Computed values

formula, system, functional, remark, result
the reaction Rh(PF3)4* → Rh(PF3)3* + PF3* on Al/Rh-terminated RhAl(110), -, RPBE//rev-vdW-DF2, the saddle has no imaginary mode on a rigid slab; the top lies below the separated reactants or products, barrier height from the adsorbed reactant to the transition state -0.09 eV
formation of SiI2N(C(CH3)(NCH3))(CH3)* and I* from SiI3N(C(CH3)(NCH3))(CH3)* on the Si-terminated (011) facet of RhSi in the MnP structure (indexed with b < a < c), -, r²SCAN+rVV10//rev-vdW-DF2, "the same calculation in rev-vdW-DF2 missed its lab check; a lower, chelated state may have been missed", barrier height from the adsorbed reactant to the transition state 0.06 eV
elementary step CH3CH2CH2* → CH3CHCH2* + H* at the N/Ti-terminated (100) surface of TiN, -, rev-vdW-DF2, this method missed its lab check, barrier height from the adsorbed reactant to the transition state 1.07 eV
"H atom transfer from adsorbed CH3CCH to the Al-terminated Al3Ti(110) surface, leaving CH3CC*", -, optB88-vdW//rev-vdW-DF2, the same calculation in rev-vdW-DF2 missed its lab check, barrier height from the adsorbed reactant to the transition state 0.96 eV; saddle-point energy with respect to the gaseous reactant -1.07 eV
elementary step AlH2F* → AlHF* + H* at the Al/Co-terminated (110) surface of CoAl, -, RPBE//rev-vdW-DF2, -, barrier height from the adsorbed reactant to the transition state 0.01 eV; saddle-point energy with respect to the gaseous reactant -2.93 eV
the reaction CH2* → CH* + H* on Si-terminated CoSi2(111) precovered with 16.1 Si per nm², 1.12 nm² cell, optB88-vdW//rev-vdW-DF2, the same calculation in rev-vdW-DF2 missed its lab check on clean surfaces' barriers, "barrier height from the adsorbed reactant to the transition state 1.72 eV; reverse activation barrier from the separately adsorbed products 1.10 eV; change in apparent activation energy relative to the clean surface, both measured from the gas phase 0.64 eV"
C2H4* dissociation to 2 CH2* on the Si/Ti termination of Ti5Si3(0001), -, rev-vdW-DF2, this method missed its lab check; the program warned about an electronic state, barrier height from the adsorbed reactant to the transition state 1.24 eV; saddle-point energy with respect to the gaseous reactant -0.71 eV
CHC(ads) → CH(ads) + C(ads) on Pt(111), -, optB88-vdW//rev-vdW-DF2, the same calculation in rev-vdW-DF2 missed its lab check, barrier height from the adsorbed reactant to the transition state 0.76 eV
CH3CCH2* dissociation to CH2CCH2* + H* at the (0001) surface of cobalt, -, RPBE//rev-vdW-DF2, -, barrier height from the adsorbed reactant to the transition state 0.71 eV
breakdown of CHC(O)NC already adsorbed on ruthenium (10-15) into CNCO* and CH*, -, optB88-vdW//rev-vdW-DF2, the same calculation in rev-vdW-DF2 missed its lab check, barrier height from the adsorbed reactant to the transition state 0.72 eV
reaction Mo(N(CH3)2)4* → Mo(N(CH3)2)3* + N(CH3)2* on Mo(110) precovered with 11.4 H per nm², periodic surface cell of 1.75 square nanometres, r²SCAN+rVV10//rev-vdW-DF2, the same calculation in rev-vdW-DF2 missed its lab check on clean surfaces' barriers, "barrier height from the adsorbed reactant to the transition state 0.19 eV; saddle-point energy with respect to the gaseous reactant -3.11 eV; change in apparent activation energy relative to the clean surface, both measured from the gas phase 1.24 eV"
reaction Pt(MeCp)(CH3)3* → Pt(MeCp)(CH2)(CH3)2* + H* on Si-terminated PtSi(011) (axes b < a < c), -, rev-vdW-DF2, this method missed its lab check, barrier height from the adsorbed reactant to the transition state 1.51 eV; saddle-point energy with respect to the gaseous reactant 0.49 eV
surface reaction MoOCl(ads) → MoCl(ads) + O(ads) on the Mo/N-terminated (001) plane of β-Mo2N, -, RPBE//rev-vdW-DF2, -, barrier height from the adsorbed reactant to the transition state 1.76 eV
surface reaction C2H4_ads → CH2CH_ads + H_ads on Ir(111) with 7.8 × 10¹⁴ cm⁻² of preadsorbed CH, periodic surface cell of 1.03 square nanometres, RPBE//rev-vdW-DF2, -, "barrier height from the adsorbed reactant to the transition state 0.59 eV; reverse activation barrier from the separately adsorbed products 0.54 eV; change in apparent activation energy relative to the clean surface, both measured from the gas phase 0.86 eV"
BH2Cl* dissociation to BH2* + Cl* at the (110) surface of tungsten, -, rev-vdW-DF2, this method missed its lab check, barrier height from the adsorbed reactant to the transition state 0.18 eV; saddle-point energy with respect to the gaseous reactant -2.69 eV
bond scission in SiF2I* yielding SiFI* + F* on hexagonal MoSi2(10-11) terminated by Si atoms, -, rev-vdW-DF2, this method missed its lab check, barrier height from the adsorbed reactant to the transition state 0.26 eV
the reaction Al(C2H5)F* → AlF* + C2H5* on Al-terminated Al3Ta(110), -, RPBE//rev-vdW-DF2, the saddle has no imaginary mode on a rigid slab; the saddle is mainly another motion than the bond's breaking, barrier height from the adsorbed reactant to the transition state 0.94 eV
the reaction CHCHCCHO* → CHCHCCH* + O* on Cu(111), -, rev-vdW-DF2, this method missed its lab check, barrier height from the adsorbed reactant to the transition state 1.95 eV
SiCl(CH3)3* dissociation to Si(CH3)3* + Cl* at the (111) surface of nickel, -, optB88-vdW//rev-vdW-DF2, the same calculation in rev-vdW-DF2 missed its lab check, barrier height from the adsorbed reactant to the transition state 0.76 eV; saddle-point energy with respect to the gaseous reactant 0.07 eV
decomposition of surface-bound SiCl2I2 to SiClI2* and Cl* on Ru/Si-terminated CsCl-type RuSi (110), -, RPBE//rev-vdW-DF2, "the path may rise further; it probably has a faster way to split; only an estimate, as no saddle converged; further bonds break past the saddle; the reactant is unbound in this method, so this means little", barrier height from the adsorbed reactant to the transition state 0.14 eV
the reaction Al(CH3CH(CH2)CH3)3F* → Al(CH3CH(CH2)CH3)3* + F* on Al-terminated RuAl(100), -, optB88-vdW//rev-vdW-DF2, "the same calculation in rev-vdW-DF2 missed its lab check; only an estimate, as no saddle converged", barrier height from the adsorbed reactant to the transition state 1.83 eV
elementary step *Ni(CH3NC(CH3)NCH2)(Me-amd) → *Ni(Me-amd) + *CH3NC(CH3)NCH2 over Ni/Si-terminated NiSi(111), "Me-amd: N,N'-dimethylacetamidinate", r²SCAN+rVV10//rev-vdW-DF2, "the same calculation in rev-vdW-DF2 missed its lab check; the barrier may be far too high, as the path may not begin at the reactant's lowest pose", barrier height from the adsorbed reactant to the transition state 1.17 eV
reaction CH3NH2* → CH3* + NH2* on Ni-terminated δ-Ni2Si(100) (axes b < a < c), -, RPBE//rev-vdW-DF2, -, barrier height from the adsorbed reactant to the transition state 2.02 eV; saddle-point energy with respect to the gaseous reactant 1.15 eV
reaction Ta(NH)* → Ta* + NH* on N-terminated ε-TaN(10-11), -, RPBE//rev-vdW-DF2, "the saddle has no imaginary mode on a rigid slab; the barrier may be far too high, as the path may not begin at the reactant's lowest pose", barrier height from the adsorbed reactant to the transition state 1.17 eV